Computed values

wurtzite-structure GaN with 58.3% of its cation sites occupied by Sc, zero stress, one Sc28Ga20N48 special quasirandom structure (SQS), single-domain
functional: DFT-PBEsol
remark: the same calculation in r2SCAN+rVV10 missed its lab check
piezoelectric strain coefficient d33,f of a laterally clamped film, along c: 39.93 pm/V

polar orthorhombic (Pca21) Hf0.5Zr0.5O2 with Ce on 6.25% of the cation sites, (111) film at -2% biaxial strain, one quasi-random Hf15Zr15Ce2O64 cell, single domain, axis 1 the long one and 3 along the polarization as counted from fluorite
functional: DFT (LDA)
remark: not checked against measurements
d33,f along the film normal: -3.32 pm/V

hexagonal wurtzite ZnO, single-domain (0001) epitaxial film, +2% in-plane biaxial strain
functional: DFT-PBEsol
remark: not checked against measurements; may be wrong, to judge by measurements
d33,f along the film normal: 8.55 pm/V

Ti-substituted Pca2₁ Hf0.5Zr0.5O2, 12.5% of cation sites, (001) film, +2% biaxial strain, Hf14Zr14Ti4O64 SQS cell, single domain, axis 1 = long axis, axis 3 ∥ P (fluorite reference)
functional: r2SCAN+rVV10
remark: not checked against measurements
d33,f along the film normal: -10.87 pm/V

neodymium-doped ZrO2 in the polar Pca2_1 phase, Nd on 6.25% of cation sites with compensating V_O on 1.56% of O sites, (111) film, 0% biaxial strain, Zr30Nd2O63 SQS cell, single domain, axis 1 = long axis, axis 3 ∥ P (fluorite reference)
functional: r2SCAN+rVV10
remark: not checked against measurements
d33,f along the film normal: -3.03 pm/V

polar o-phase of HfO2 (Pca2₁), film orientation (001), biaxial strain +2%, domain state: single, tensor axes: 1 = long axis, 3 = P direction from the fluorite reference
functional: DFT (LDA)
remark: not checked against measurements
d33,f along the film normal: -5.54 pm/V

wurtzite-structure AlN with 16.7% of its cation sites occupied by B, (0001) film, εxx = εyy = -3%, single SQS cell (Al40B8N48), single ferroelectric domain
functional: DFT-r2SCAN
remark: the same calculation in r2SCAN+rVV10 missed its lab check; linear only in small strains; functionals disagree widely
d33,f along the film normal: -0.52 pm/V

Mg and Zr co-doped wurtzite GaN (16.7% and 16.7% of cation sites, respectively), (0001) film, εxx = εyy = +2%, single SQS cell (Ga32Mg8Zr8N48), single ferroelectric domain
functional: DFT-PBEsol
remark: the same calculation in r2SCAN+rVV10 missed its lab check
d33,f along the film normal: 12.95 pm/V

polar orthorhombic (Pca21) Hf0.5Zr0.5O2 with Mg on 6.25% of the cation sites and compensating vacancies on 3.12% of the O sites, (111) film at +2% biaxial strain, one quasi-random Hf15Zr15Mg2O62 cell, single domain, axis 1 the long one and 3 along the polarization as counted from fluorite
functional: DFT (LDA)
remark: not checked against measurements
d33,f along the film normal: 4.48 pm/V

lanthanum-doped Hf0.5Zr0.5O2 in the polar Pca2_1 phase, La on 6.25% of cation sites with compensating V_O on 1.56% of O sites, (111) film, +2% biaxial strain, Hf15Zr15La2O63 SQS cell, single domain, axis 1 = long axis, axis 3 ∥ P (fluorite reference)
functional: DFT (LDA)
remark: not checked against measurements
d33,f along the film normal: -0.58 pm/V

polar orthorhombic (Pca21) HfO2 with uncompensated vacancies on 1.56% of the O sites, (111) film at -2% biaxial strain, Hf32O63 cell, single domain, axis 1 the long one and 3 along the polarization as counted from fluorite
functional: DFT-PBEsol
remark: not checked against measurements
d33,f along the film normal: -2.38 pm/V

Ca and Ti co-doped wurtzite GaN (8.33% and 8.33% of cation sites, respectively), (0001) film, εxx = εyy = -2%, single SQS cell (Ga40Ca4Ti4N48), single ferroelectric domain
functional: r2SCAN+rVV10
remark: this method missed its lab check
d33,f along the film normal: 2.46 pm/V